| crystal | space group | system | theory | remark | result |
|---|---|---|---|---|---|
| Zn2SnO4 (P4122) with 6.25% Sb substitution for Zn (1.5×10²¹ cm⁻³) | - | dopants: neutral and periodic, site neighbors: 4 O, lattice: undoped r2SCAN, site symmetry: 2, SOC: off | HSE06 on r2SCAN geometries | not checked against measurements; the Fermi level is uncertain | Fermi level above the conduction band edge 0.950 eV |
| O vacancy near the amorphous HfO2/amorphous In2O3 interface | - | z = 4.1 Å into a-HfO2 (z = 0 at interface 1), bonding neighbors: 4 Hf | TASK | one site in one model; one charge is only metastable; the defect moves or rebonds away from this site; a lower structure may be missing; the same calculation in HSE06 missed its lab check | transition level above valence band of amorphous In2O3 (+2/0) 3.64 eV |
| hydroxylated w-ZnO(0001) with a bridging OH coverage of 5.6 nm⁻² | - | surface Zn atom (bonded to 4 O; 1.3 Å below the adsorbate-free surface's top heavy atom) beside the adsorbed product of the step OH* + H2O2 → OOH* + H2O, adsorbed at a surface density of 0.92 × 10¹⁴ per cm² | HSE06 ΔSCF on r2SCAN+rVV10 geometries | the slab has an unscreened polarization field; the slab's own field lowers the top's lines by roughly 0.2 eV against the substrate's; the product may have lower forms | core-level Zn 2p3/2 binding-energy shift (relative to the substrate's own line) 0.78 eV |
| Si/Ti-terminated C54-TiSi2(131) with one Si atom 0.5 Å below the surface replaced by Ni | - | a < b < c setting, Ni relaxes off-site | BEEF-vdW on rescaled rev-vdW-DF2 geometries | the same calculation in rev-vdW-DF2 missed its lab check on pure metals; metastable, as a structure with a displaced host atom lies lower | substitution energy (Ni taken from ferromagnetic solid Ni, Si returned to solid Si) 0.40 eV; segregation energy (from the like site 4.6 Å deep, negative if this site is favored) -0.73 eV |
| near-interfacial O_i defect in the Al2O3-on-4H-SiC(0001) structure | - | 0.4 Å into the amorphous Al2O3 from interface 2, the C face, (000-1), of 4H-SiC against Al2O3, bonded to 3 Si at charge +2, bonded to 2 Al + 1 C at charge -2 | HSE06 | one site in one model; includes a wider rearrangement of the stack; the defect moves or rebonds away from this site; its depth differs with its charge; this method missed its lab check | transition level above valence band of 4H-SiC (+2/-2) 1.21 eV; transition level below conduction band of 4H-SiC (+2/-2) 1.92 eV; transition level above valence band of amorphous Al2O3 (+2/-2) 3.63 eV; transition level below conduction band of amorphous Al2O3 (+2/-2) 1.81 eV |
| bixbyite In2O3 | Ia-3 | Sn on In's site next to a vacancy of O, on the In site with 6 O neighbours at a mean 2.19 Å, net spin 0 μB at charge +3 and 1 μB at charge +2 | HSE06 | one charge is never the lowest (negative U); the pair isn't bound at some charges | mass-weighted displacement ΔQ between the charge states (+3/+2) 2.03 amu^½ Å; largest displacement of an atom between the charge states (+3/+2) 0.14 Å |
| the reaction CH3OH* → CH3* + OH* on Rh(111) precovered with 1.9 (MeCp) per nm² | - | 1.57 nm² cell | r2SCAN+rVV10//rev-vdW-DF2 | the same calculation in rev-vdW-DF2 missed its lab check on clean surfaces' barriers; the slab's lower magnetic state isn't used; it binds differently on the clean surface; the clean surface's cell may differ in width | energy of the transition state less that on the clean surface, both relative to the gas 0.28 eV |
| Zr adatom on Au(100) | - | - | RPBE | the same calculation in r2SCAN+rVV10 missed its lab check on barriers; the adatom is metastable, as it's lower once it enters or rearranges the surface | barrier for exchange with a surface atom 0.005 eV |